Task: estimate the HSE06-D3(BJ)//r²SCAN+rVV10 result for the reaction Ru(tmm)(CO)3 → Ru(tmm)(CO)2* + CO (Ru(tmm)(CO)3 = tricarbonyl(trimethylenemethane)ruthenium) at a full inhibitor layer of tris(dimethylamino)(methyl)silane (bound by SiMe(NMe2)3 + H* → SiC5H15N2* + C2H7N; 1.4 per nm²) on amorphous SiO2 with 4.1 OH per nm² (1.45 nm² cell) (remark: not checked against measurements; one patch of a glass that a learned potential made; the slab has a lower form).
Answer: transition-state energy (relative to the separated reactants) 1.29 eV, activation barrier (from the adsorbed state) 1.98 eV, shift of the transition-state energy by the inhibitor (inhibited less uninhibited surface, each at its best site) 0.35 eV, reaction energy (from the separated reactants to the adsorbed products) 1.23 eV and reaction energy (from the separated reactants to the separated products) 0.93 eV

Task: estimate the optB88-vdW//r²SCAN+rVV10 result for the reaction Ru(EtCp)2 → C14H17Ru* + H* (by C-H scission; Ru(EtCp)2 = bis(ethylcyclopentadienyl)ruthenium) at a full inhibitor layer of butanal (bound by butanal → C4H7O* + ½ H2; 3.8 per nm²) on bare (0001) face of ruthenium (1.57 nm² of surface per supercell) (remark: not checked against measurements; the inhibitors move aside, over an unknown barrier).
Answer: transition-state energy (relative to the separated reactants) 0.74 eV, activation barrier (from the adsorbed state) 1.70 eV, shift of the transition-state energy by the inhibitor (inhibited less uninhibited surface, each at its best site) 2.41 eV and reaction energy (from the separated reactants to the adsorbed products) 0.15 eV

Q: What does optB88-vdW//r²SCAN+rVV10 give for the reaction MoO2Cl2 → MoO2Cl* + Cl* at a full inhibitor layer of aniline (bound by aniline → C6H6N* + ½ H2; 2.0 per nm²) on bare W(110) (1.48 nm² cell) (remark: not checked against measurements; an unconfirmed saddle)?
A: The transition-state energy (relative to the separated reactants) is -4.41 eV.

Task: estimate the optB88-vdW//r²SCAN+rVV10 result for the reaction N-H* + Ru(EtCp)2 → N-Ru(EtCp)* + EtCpH (Ru(EtCp)2 = bis(ethylcyclopentadienyl)ruthenium) at a full inhibitor layer of pivalic acid (bound by tBuCOOH + NH2* → C5H9O2* + NH3; 3.4 per nm²), less one molecule per cell, on a-Si<sub>3</sub>N<sub>4</sub> with 4.3 NH<sub>2</sub>/nm² and 4.3 NH/nm² (1.16 nm² of surface per supercell) (remark: not checked against measurements; a higher saddle may lie on the way; its edge-sharing tetrahedra may be unusually reactive; one patch of a glass that a learned potential made; the slab has a lower form).
Answer: transition-state energy (relative to the separated reactants) 3.01 eV, activation barrier (from the adsorbed state) 4.12 eV and shift of the transition-state energy by the inhibitor (inhibited less uninhibited surface, each at its best site) 1.71 eV

Q: What does r²SCAN+rVV10 give for the reaction [C5H7O2]* + Mo(CO)6 → [C5H7O2]Mo(CO)5* + CO at a full inhibitor layer of acetylacetone (enol) (bound by Hacac + OH* → C5H7O2* + H2O; 3.6 per nm²) on amorphous Al2O3 with 7.2 OH per nm² (1.11 nm² cell) (remark: not checked against measurements; one patch of a glass that a learned potential made; the slab has a lower form)?
A: The transition-state energy (relative to the separated reactants) is 0.78 eV, the activation barrier (from the adsorbed state) is 1.27 eV, the reaction energy (from the separated reactants to the adsorbed products) is 0.42 eV and the reaction energy (from the separated reactants to the separated products) is 0.43 eV.